Computed values

We ran DFT (r2SCAN) on Ru in an interstitial position in α-Al2O3 (total magnetic moment 0 μB for q = +2 and 1 μB for q = +1) and found that its mass-weighted displacement ΔQ between the charge states (+2/+1) is 1.61 amu^½ Å and its largest displacement of an atom between the charge states (+2/+1) is 0.19 Å.

We ran hybrid DFT (HSE06) on Au on Si's site next to interstitial F in diamond cubic Si in Fd-3m (net spin 2 μB at charge 0 and 1 μB at charge -1) (remark: it has rearranged away from the named sites; the spin is unsure) and found that its mass-weighted displacement ΔQ between the charge states (0/-1) is 7.10 amu^½ Å and its largest displacement of an atom between the charge states (0/-1) is 0.78 Å.